{"compound": "NiAs-type BeSe", "system": "at 4 GPa", "method": "HISS", "computed lowest direct bandgap [eV]": 3.799, "hole conductivity effective mass (directional harmonic mean) [m₀]": 0.370, "expt.": "BeSe (zincblende, F-43m) at ambient pressure: smallest direct gap 5.5 eV (direct gap at zone centre)"}
{"compound": "β-HgS", "system": "+3.6% uniaxial strain along [110], other dimensions held", "method": "PBEsol", "reflectivity at 589 nm [%]": 31.59, "real refractive index (589 nm)": 3.199, "589 nm extinction coefficient": 1.036, "real refractive index (193 nm)": 2.128, "193 nm extinction coefficient": 1.167, "expt.": "unstrained HgS (F-43m): refractive index 3.37 (at 589 nm, cation coordination 4, mean if anisotropic)"}
{"compound": "monoclinic HfMo3N4", "space_group": "C2/m", "system": "-2% uniaxial strain along [001]", "method": "PET-OMAD-S (machine-learned potential)", "ΔE vs. the undeformed cell [meV per atom]": 5.168, "axial stress under uniaxial loading (tensile positive) [GPa]": -8.163}
{"compound": "tetragonal Cr2NiPt5", "space_group": "I4/mmm", "method": "PET-OMat-S (machine-learned potential)", "atomic volume [A^3/atom]": 14}
{"compound": "triclinic C4H4GaI3N2", "space_group": "P-1", "method": "r2SCAN+D3(BJ)", "frequency of the lowest Γ-point optical mode (negative values denote imaginary frequencies) [1/cm]": 19.47}
{"compound": "tetragonal MnNi2Al", "space_group": "P4/mmm", "method": "PBEsol", "atomic volume [A^3/atom]": 12}
{"compound": "rhombohedral Ag6AsPO8", "space_group": "R3", "system": "-4.5% biaxial strain in the (10-10) plane", "method": "HSE06", "computed lowest direct bandgap [eV]": 1.655}
{"compound": "cubic Zr2Pt6B", "space_group": "Fm-3m", "method": "SevenNet-l3i5 (machine-learned potential)", "frequency of the lowest Γ-point optical mode (negative values denote imaginary frequencies) [1/cm]": 12.07}